Simulation summary

Formula & Space group & System & Method & Remark & Result \\
\hline
orthorhombic ordered Mg$_{2}$Hf$_{0.5}$Ti$_{0.5}$O$_{4}$ & P222$_{1}$, orthorhombic & +2.4% biaxial strain parallel to (001), zero out-of-plane strain & SevenNet-0 (machine-learned potential) & - & energy relative to the unstrained cell 12.28 meV/atom; mean in-plane stress, positive in tension 6.769 GPa \\
monoclinic elemental silicon & C2/m, monoclinic & +1.6% biaxial strain parallel to (001), zero out-of-plane strain & PBEsol & - & energy relative to the unstrained cell 6.189 meV/atom; mean in-plane stress, positive in tension 2.893 GPa \\
SiSn & Cm & -1% uniaxial strain along [010] & SevenNet-l3i5 (machine-learned potential) & - & energy relative to the unstrained cell 0.589 meV/atom; uniaxial stress, positive in tension -0.696 GPa \\
monoclinic Ta$_{4}$WTi$_{2}$C$_{7}$ & Cm, monoclinic & -1.6% (001) biaxial strain & r²SCAN & - & energy relative to the unstrained cell 11.99 meV/atom; mean in-plane stress, positive in tension -11.17 GPa \\
orthorhombic Zn$_{6}$CN$_{2}$Te & Pmn2$_{1}$, orthorhombic & +3.6% (100) biaxial strain & PBE & - & energy relative to the unstrained cell 9.133 meV/atom; mean in-plane stress, positive in tension 2.141 GPa \\
Sr2HfTiO6 & Amm2 & +3% biaxial strain in the (001) plane & r²SCAN & - & energy relative to the unstrained cell 23.05 meV/atom; mean in-plane stress, positive in tension 8.963 GPa \\
rock salt titanium(IV) carbide & Fm-3m, cubic & +0.75% (001) biaxial strain & GFN1-xTB (tight binding) & - & energy relative to the unstrained cell 1.738 meV/atom; mean in-plane stress, positive in tension 3.603 GPa \\
tetragonal ordered Mg$_{0.25}$Zn$_{0.75}$O & P-4m2, tetragonal & +1.5% uniaxial deformation along [110] & rigid-ion Morse (force field) & - & energy relative to the unstrained cell 0.361 meV/atom; uniaxial stress, positive in tension 0.685 GPa \\
trigonal SnGe$_{7}$Si$_{4}$ & P3m1, trigonal & +1% (0001) biaxial strain & LDA & - & energy relative to the unstrained cell 2.398 meV/atom; mean in-plane stress, positive in tension 1.786 GPa \\
hexagonal Ba$_{3}$BPO$_{7}$ & P6$_{3}$mc, hexagonal & +1.5% uniaxial deformation along [0001] & r²SCAN & - & energy relative to the unstrained cell 1.036 meV/atom; uniaxial stress, positive in tension 1.582 GPa \\
tetragonal KLaSn$_{2}$O$_{6}$ & P4/mmm, tetragonal & shear strain of +2.25% between the [110] and [001] directions & MACE-MPA-0+D3(BJ) (machine-learned potential) & - & energy relative to the unstrained cell 1.597 meV/atom; shear stress 1.681 GPa \\
marcasite-type ruthenium diarsenide & Pnnm, orthorhombic & uniaxial ε_[010] = +1.5%, ε$_{⊥}$ = 0 & PBE+SOC & - & energy relative to the unstrained cell 4.221 meV/atom; uniaxial stress, positive in tension 5.156 GPa \\
hexagonal HfTi$_{3}$AlN$_{3}$ & P-6m2, hexagonal & uniaxial ε_[11-20] = +2%, ε$_{⊥}$ = 0 & PET-OMat-S (machine-learned potential) & - & energy relative to the unstrained cell 5.033 meV/atom; uniaxial stress, positive in tension 6.564 GPa \\
CaAgGe & P-62m & +1.5% biaxial strain in the (0001) plane & SevenNet-l3i5 (machine-learned potential) & - & energy relative to the unstrained cell 1.738 meV/atom; mean in-plane stress, positive in tension 0.818 GPa \\
rhombohedral ordered AlP$_{0.5}$As$_{0.5}$ & R3m, rhombohedral & +1.2% (0001) biaxial strain & PBEsol & - & energy relative to the unstrained cell 3.198 meV/atom; mean in-plane stress, positive in tension 1.992 GPa \\
trigonal TiSi$_{3}$O$_{8}$ & P3m1, trigonal & +1.2% uniaxial deformation along [1-100] & MACE-MPA-0 (machine-learned potential) & - & energy relative to the unstrained cell -8.959 meV/atom; uniaxial stress, positive in tension 3.655 GPa \\
trigonal Ti$_{3}$CN$_{2}$ & P-3m1, trigonal & shear strain of +1.5% between the [0001] and [11-20] directions & PET-OMAD-S (machine-learned potential) & - & energy relative to the unstrained cell 1.342 meV/atom; shear stress 3.007 GPa \\
monoclinic ordered W$_{0.125}$Mo$_{0.875}$ & P2/m, monoclinic & +2.4% biaxial strain parallel to (100), zero out-of-plane strain & LDA & doubtful & energy relative to the unstrained cell 33.61 meV/atom \\
ScBN2 & Cm & +0.8% biaxial strain in the (100) plane & MACE-MPA-0 (machine-learned potential) & - & energy relative to the unstrained cell 2.692 meV/atom; mean in-plane stress, positive in tension 3.233 GPa \\
monoclinic Ag$_{2}$GeO$_{2}$ & C2/c, monoclinic & +1% uniaxial deformation along [001] & MACE-MPA-0 (machine-learned potential) & - & energy relative to the unstrained cell 0.483 meV/atom; uniaxial stress, positive in tension 0.934 GPa \\
trigonal GaAlNAs & P3m1, trigonal & -1% (0001) biaxial strain & r²SCAN & - & energy relative to the unstrained cell 2.021 meV/atom; mean in-plane stress, positive in tension -2.047 GPa \\
B1 carborundum & - & +2% (001) biaxial strain & PET-OMat-S (machine-learned potential) & - & energy relative to the unstrained cell 9.266 meV/atom; mean in-plane stress, positive in tension 8.072 GPa \\
Al5P2As3 & I-4m2 & +1% uniaxial strain along [100] & GFN1-xTB (tight binding) & - & energy relative to the unstrained cell 0.584 meV/atom; uniaxial stress, positive in tension 0.861 GPa \\
HfTiO4 & Cm & +3% biaxial strain in the (010) plane & PBE & - & energy relative to the unstrained cell 20.05 meV/atom; mean in-plane stress, positive in tension 7.464 GPa \\